Calculated properties

Ba2GaBi3 (Pmm2) by r2SCAN+rVV10 → principal EFG component Vzz at the Ga site -4.54 ×10²¹ V/m², gallium electric field gradient (EFG) asymmetry parameter 0.89, Ga quadrupolar coupling magnitude 18.8 MHz, highest NQR transition frequency for Ga 10.5 MHz
potassium tin sulfide K4SnS4 (P42/nmc) by r2SCAN+rVV10 → principal EFG component Vzz at the S site 14.2 ×10²¹ V/m², sulfur electric field gradient (EFG) asymmetry parameter 0.15, S quadrupolar coupling magnitude 23.9 MHz, highest NQR transition frequency for S 12.0 MHz
barium titanium palladium arsenide BaTiPdAs2 (I-4m2) by r²SCAN → principal EFG component Vzz at the Ba site -5.92 ×10²¹ V/m², barium electric field gradient (EFG) asymmetry parameter 0.00, Ba quadrupolar coupling magnitude 33.8 MHz, highest NQR transition frequency for Ba 16.9 MHz, principal EFG component Vzz at the Ti site 3.27 ×10²¹ V/m², titanium electric field gradient (EFG) asymmetry parameter 0.00
Cs2CuCdBr6 (I4/mmm) by r2SCAN+U+rVV10 → principal EFG component Vzz at the Cs site 0.56 ×10²¹ V/m², cesium electric field gradient (EFG) asymmetry parameter 0.00, Cs quadrupolar coupling magnitude 0.047 MHz, highest NQR transition frequency for Cs 0.010 MHz, principal EFG component Vzz at the Cu site -10.2 ×10²¹ V/m², copper electric field gradient (EFG) asymmetry parameter 0.00
YScCr2Si2C (Cm) by r²SCAN → principal EFG component Vzz at the C site -3.03 ×10²¹ V/m², carbon electric field gradient (EFG) asymmetry parameter 0.50
MoMn2Pt9 intermetallic (P4/mmm) by r²SCAN → principal EFG component Vzz at the Mn site 0.48 ×10²¹ V/m², manganese electric field gradient (EFG) asymmetry parameter 0.00, Mn quadrupolar coupling magnitude 3.85 MHz, highest NQR transition frequency for Mn 1.15 MHz
Am3Bi (P63/mmc) by r2SCAN+rVV10 → principal EFG component Vzz at the Bi site 2.80 ×10²¹ V/m², bismuth electric field gradient (EFG) asymmetry parameter 0.00, Bi quadrupolar coupling magnitude 28.6 MHz, highest NQR transition frequency for Bi 4.77 MHz
hafnium zirconium nitride Hf3Zr5N8 (R-3m) by r²SCAN → principal EFG component Vzz at the Hf site 1.65 ×10²¹ V/m², hafnium electric field gradient (EFG) asymmetry parameter 0.94, Hf quadrupolar coupling magnitude 134 MHz, highest NQR transition frequency for Hf 26.0 MHz